{"compound": "orthorhombic AgBiBr₄", "space_group": "#74", "method": "r2SCAN+rVV10", "volume [Å³ per atom]": 31.5}
{"compound": "tetragonal NaBa₂TlPo₄", "space_group": "#121", "method": "hybrid DFT (HSE06)", "calculated band gap [eV]": 0.96}
{"compound": "orthorhombic ZrNiGeSi₂", "space_group": "#65", "method": "DFT (PBE)", "volume [Å³ per atom]": 15.8}
{"compound": "rhombohedral RbClF₆", "space_group": "#148", "method": "r2SCAN+rVV10", "density [g/cm³]": 3.36, "energy above competing phases [meV/atom]": -56, "cohesive energy [eV/atom]": 2.27}
{"compound": "rhombohedral TlOCl", "space_group": "#166", "method": "r2SCAN+rVV10", "density [g/cm³]": 7.53, "energy above competing phases [meV/atom]": -2, "cohesive energy [eV/atom]": 3.06}
{"compound": "KCuZrS3", "space_group": "Cmcm", "method": "DFT (r2SCAN)", "energy of formation [eV per atom]": -1.49}
{"compound": "orthorhombic CdInPS", "space_group": "#31", "method": "hybrid DFT (HSE06)", "energy of formation [eV per atom]": -0.54}
{"compound": "BiTiS2", "space_group": "R-3m", "method": "DFT (r2SCAN)", "share of sunlight that a flat surface absorbs [%]": 42, "plasmonic quality −ε1/ε2 at 633 nm": 0.19, "reflectance at 633 nm [%]": 43, "transmittance of daylight through a film 10 nm thick [%]": 44, "contrast of the reflectance between polarisations at 633 nm [points]": 32, "ratio of the second-greatest to the greatest of the three principal plasma energies": 1}
{"compound": "K2RhGaH6", "space_group": "Fm-3m", "method": "DFT (r2SCAN)", "mean electron mass [electron masses]": 0.28}
{"compound": "trigonal LiAlTe₂", "space_group": "#156", "method": "r2SCAN+D4", "energy of formation [eV per atom]": -0.72}
{"compound": "hexagonal La₃CuSnS₇", "space_group": "#173", "method": "DFT (r2SCAN)", "volume [Å³ per atom]": 23.7}
{"compound": "monoclinic Rb₃P₄F₃", "space_group": "#10", "method": "r2SCAN+rVV10 with independent particles and HSE06's gap", "electronic permittivity by independent particles": 5.37, "spread of the onset of absorption between polarisations [eV]": 1.27, "limiting solar efficiency of a film 500 nm thick [%]": 19.0, "absorption coefficient at 589 nm [per μm]": 8.00}